Simulation summary

When a sheet of CdZnCl4 (+2% biaxial strain in its plane) is calculated with DFT-PBE, the mean distance to the closest neighbouring atom is 2.532 Å, the thickness between the outermost atoms is 2.900 Å, the shortest Cd–X distance (X in the first shell) is 2.657 Å and the d_max from Cd to its first coordination shell is 2.736 Å.